First-principles data

DFT (r2SCAN) predicts that a neutral Ti-on-Mo antisite (next to 8 Mo) in Ti2VMo5 in I4/mmm (32-atom cell, from the pure elements) has a defect formation enthalpy ΔH$_{f}$ of 0.34 eV.
SCAN gives neutral V$_\text{La}$ in GeLaNi in P6$_{3}$/mmc, no. 194 (24-atom cell, μ$_{i}$ = μ$_{i}$(pure element)) (remark: doubtful: it includes the strain energy of another functional's geometry) a defect formation enthalpy ΔH$_{f}$ of 4.67 eV.
DFT-PBEsol gives a neutral Mg-on-Pt antisite in MgPtAs in F-43m (48-atom cell, from the pure elements) a defect formation enthalpy ΔH$_{f}$ of 1.17 eV.
r2SCAN+rVV10 predicts that neutral Pd$_\text{Si}$ in MgPdSi$_{2}$Sr in I$\bar{4}$m2, no. 119 (25-atom cell, μ$_{i}$ = μ$_{i}$(pure element)) has a defect formation enthalpy ΔH$_{f}$ of 0.23 eV.